junction between Ge0.03125Si0.96875 and Sn0.03125Si0.96875 (substrate: Si(001))
functional: HSE06 with spin–orbit coupling
barrier height for electrons going from Ge0.03125Si0.96875 to Sn0.03125Si0.96875: -0.0188 eV
barrier height for holes going from Ge0.03125Si0.96875 to Sn0.03125Si0.96875: -0.108 eV
calculated band gap Eg of Ge0.03125Si0.96875: 1.10 eV
calculated band gap Eg of Sn0.03125Si0.96875: 0.971 eV

junction between MgTe and MgTe0.6875S0.3125 (substrate: Zn0.5Cd0.5Te(001))
functional: HSE06 with spin–orbit coupling
barrier height for electrons going from MgTe to MgTe0.6875S0.3125: -0.406 eV
barrier height for holes going from MgTe to MgTe0.6875S0.3125: 0.0906 eV
calculated band gap Eg of MgTe: 3.02 eV
calculated band gap Eg of MgTe0.6875S0.3125: 2.71 eV

junction between Ge and In0.4375Ga0.5625As0.5P0.5 (substrate: Ge(110))
functional: HSE06 with spin–orbit coupling
remark: this method failed a lab check: barrier for electrons
barrier height for electrons going from Ge to In0.4375Ga0.5625As0.5P0.5: 0.0167 eV

junction between InAs and In0.6875Al0.3125As0.9375Sb0.0625 (substrate: InAs(001))
functional: HSE06 with spin–orbit coupling
barrier height for electrons going from InAs to In0.6875Al0.3125As0.9375Sb0.0625: 0.374 eV
barrier height for holes going from InAs to In0.6875Al0.3125As0.9375Sb0.0625: -0.00105 eV
calculated band gap Eg of InAs: 0.300 eV
calculated band gap Eg of In0.6875Al0.3125As0.9375Sb0.0625: 0.673 eV

In0.5Ga0.5P/In0.3125Al0.625Ga0.0625P on GaAs(001)
functional: HSE06 with spin–orbit coupling
barrier height for electrons going from In0.5Ga0.5P to In0.3125Al0.625Ga0.0625P: -0.142 eV
barrier height for holes going from In0.5Ga0.5P to In0.3125Al0.625Ga0.0625P: 0.301 eV
calculated band gap Eg of In0.5Ga0.5P: 1.94 eV
calculated band gap Eg of In0.3125Al0.625Ga0.0625P: 2.10 eV

junction between In0.1875Al0.0625Ga0.75As and In0.0625Al0.3125Ga0.625As (substrate: GaAs(001))
functional: HSE06 with spin–orbit coupling
barrier height for electrons going from In0.1875Al0.0625Ga0.75As to In0.0625Al0.3125Ga0.625As: 0.326 eV
barrier height for holes going from In0.1875Al0.0625Ga0.75As to In0.0625Al0.3125Ga0.625As: 0.198 eV
calculated band gap Eg of In0.1875Al0.0625Ga0.75As: 1.12 eV
calculated band gap Eg of In0.0625Al0.3125Ga0.625As: 1.65 eV

In0.875Ga0.125As/In0.5Al0.3125Ga0.1875As0.6875Sb0.3125 on InP(001)
functional: HSE06 with spin–orbit coupling
barrier height for electrons going from In0.875Ga0.125As to In0.5Al0.3125Ga0.1875As0.6875Sb0.3125: 0.601 eV
barrier height for holes going from In0.875Ga0.125As to In0.5Al0.3125Ga0.1875As0.6875Sb0.3125: -0.178 eV
calculated band gap Eg of In0.875Ga0.125As: 0.369 eV
calculated band gap Eg of In0.5Al0.3125Ga0.1875As0.6875Sb0.3125: 0.793 eV

junction between Al0.9375Ga0.0625As0.5P0.5 and Mg0.9375Zn0.0625S (substrate: Ge(110))
functional: HSE06 with spin–orbit coupling
remark: this method failed a lab check: barrier for electrons
barrier height for electrons going from Al0.9375Ga0.0625As0.5P0.5 to Mg0.9375Zn0.0625S: 0.307 eV

In0.5625Ga0.4375As/In0.5625Al0.4375As0.625P0.375 on AlP0.3125Sb0.6875(001)
functional: HSE06 with spin–orbit coupling
barrier height for electrons going from In0.5625Ga0.4375As to In0.5625Al0.4375As0.625P0.375: 0.624 eV
barrier height for holes going from In0.5625Ga0.4375As to In0.5625Al0.4375As0.625P0.375: 0.324 eV
calculated band gap Eg of In0.5625Ga0.4375As: 0.508 eV
calculated band gap Eg of In0.5625Al0.4375As0.625P0.375: 1.46 eV

junction between Al0.875Ga0.125As0.1875P0.8125 and Al0.0625Ga0.9375As0.375P0.625 (substrate: GaP(001))
functional: HSE06 with spin–orbit coupling
barrier height for electrons going from Al0.875Ga0.125As0.1875P0.8125 to Al0.0625Ga0.9375As0.375P0.625: 0.498 eV
barrier height for holes going from Al0.875Ga0.125As0.1875P0.8125 to Al0.0625Ga0.9375As0.375P0.625: -0.634 eV
calculated band gap Eg of Al0.875Ga0.125As0.1875P0.8125: 2.04 eV
calculated band gap Eg of Al0.0625Ga0.9375As0.375P0.625: 1.90 eV

junction between MgS and Zn0.8125Mg0.1875S0.625Se0.25Te0.125 (substrate: Zn0.1875Mg0.8125S(110))
functional: HSE06 with spin–orbit coupling
barrier height for electrons going from MgS to Zn0.8125Mg0.1875S0.625Se0.25Te0.125: -0.513 eV
barrier height for holes going from MgS to Zn0.8125Mg0.1875S0.625Se0.25Te0.125: -1.52 eV
calculated band gap Eg of MgS: 4.56 eV
calculated band gap Eg of Zn0.8125Mg0.1875S0.625Se0.25Te0.125: 2.53 eV

junction between In0.75Al0.25As0.3125P0.125Sb0.5625 and Mg0.25Cd0.75Te (substrate: MgSe0.1875Te0.8125(110))
functional: HSE06 with spin–orbit coupling
remark: this method failed a lab check: barrier for electrons
barrier height for electrons going from In0.75Al0.25As0.3125P0.125Sb0.5625 to Mg0.25Cd0.75Te: 0.877 eV

β-Al1.25Ga0.75O3/β-AlGaO3 on β-AlGaO3(010)
functional: a dielectric-dependent hybrid with spin–orbit coupling
barrier height for electrons going from β-Al1.25Ga0.75O3 to β-AlGaO3: -0.203 eV
calculated band gap Eg of β-Al1.25Ga0.75O3: 6.67 eV
calculated band gap Eg of β-AlGaO3: 6.41 eV

junction between Cd0.9375Zn0.0625Se and Cd0.5Mg0.5Se0.5625Te0.4375 (substrate: Zn0.125Cd0.875Se(001))
functional: HSE06 with spin–orbit coupling
barrier height for electrons going from Cd0.9375Zn0.0625Se to Cd0.5Mg0.5Se0.5625Te0.4375: 0.729 eV
barrier height for holes going from Cd0.9375Zn0.0625Se to Cd0.5Mg0.5Se0.5625Te0.4375: -0.264 eV
calculated band gap Eg of Cd0.9375Zn0.0625Se: 1.41 eV
calculated band gap Eg of Cd0.5Mg0.5Se0.5625Te0.4375: 1.87 eV

junction between Ga0.875Al0.125As and Ga0.8125Al0.1875As (substrate: GaAs(001))
functional: HSE06 with spin–orbit coupling
barrier height for electrons going from Ga0.875Al0.125As to Ga0.8125Al0.1875As: 0.0579 eV
barrier height for holes going from Ga0.875Al0.125As to Ga0.8125Al0.1875As: 0.0370 eV
calculated band gap Eg of Ga0.875Al0.125As: 1.44 eV
calculated band gap Eg of Ga0.8125Al0.1875As: 1.53 eV

Al0.9375Ga0.0625Sb/GaSb on GaSb(001)
functional: HSE06 with spin–orbit coupling
barrier height for electrons going from Al0.9375Ga0.0625Sb to GaSb: -0.418 eV
barrier height for holes going from Al0.9375Ga0.0625Sb to GaSb: -0.417 eV
calculated band gap Eg of Al0.9375Ga0.0625Sb: 1.42 eV
calculated band gap Eg of GaSb: 0.589 eV